Q: What does Meep, on r2SCAN with the gap of HSE06 give for indium monoxide (I4/mmm) (gap: HSE06, wavelength: 248, period: 100, width: 30, height: 150)?
A: The wire grid polarizer contrast ratio at 248 nm is 31.7 dB and the transmission of the wire grid at 248 nm is 45 %.

Q: What does TASK give for Rb2Sn2O3 (Pnma)?
A: The calculated TASK lowest direct band gap minus fundamental band gap is 0.06 eV.